| Crystal | System | Method | Remark | Integrated IR absorption intensity per cell, summed over both in-plane polarisations [km/mol] |
|---|---|---|---|---|
| α-cristobalite SiO2(101) with 4.9 single silanols per nm² | band of the Hf-O stretch of OH bonded to Hf (mixed with the motion of the slab's own bonds; the highest in wavenumber of 3 such; one mode per cell) at the reacting site before the step Hf-O-H* + TiCl4 → Hf-O-TiCl3* + HCl (earlier: HfCl4 binds at O-H and loses Cl as HCl, then H2O replaces the grafted group's Cl with OH, releasing HCl (three times)), 1.6 nm² cell | PBEsol | not checked against measurements; less sure, as it couples to atoms that were held; rough, from few k-points | 120 |